Computed values

CaRhPd2B (P4/mmm, no. 123) was studied in r²SCAN, where its colour CIELAB (L*) equals 82, its colour CIELAB (a*) equals -2, its colour CIELAB (b*) equals 1 and its colour CIELAB (C*) equals 3.
SrAuIn5 (P4/mmm, no. 123) was studied in r²SCAN, where its colour CIELAB (L*) equals 88, its colour CIELAB (a*) equals 1, its colour CIELAB (b*) equals 3 and its colour CIELAB (C*) equals 3.
Sb2Se (P-3m1) was studied in r²SCAN+rVV10, where its colour CIELAB (L*) equals 82, its colour CIELAB (a*) equals -1, its colour CIELAB (b*) equals -2 and its colour CIELAB (C*) equals 2.
Within r²SCAN, TiRh3Ge2 (P63/mmc, no. 194) is found to have a colour CIELAB (L*) of 80, a colour CIELAB (a*) of -1, a colour CIELAB (b*) of -3 and a colour CIELAB (C*) of 3.
Within r²SCAN, TaSn (P213, no. 198) is found to have a colour CIELAB (L*) of 74, a colour CIELAB (a*) of 1, a colour CIELAB (b*) of 3 and a colour CIELAB (C*) of 4.
ZnSc4Se3 (Cmmm, no. 65) was studied in r²SCAN, where its colour CIELAB (L*) equals 69, its colour CIELAB (a*) equals 3, its colour CIELAB (b*) equals 6 and its colour CIELAB (C*) equals 7.
Within r²SCAN, CaYPd4Sn2 (P-6m2, no. 187) is found to have a colour CIELAB (L*) of 72, a colour CIELAB (a*) of 13, a colour CIELAB (b*) of 17 and a colour CIELAB (C*) of 21.
Within r²SCAN, CoPt3 (Pmm2, no. 25) is found to have a colour CIELAB (L*) of 86, a colour CIELAB (a*) of -1, a colour CIELAB (b*) of 4 and a colour CIELAB (C*) of 4.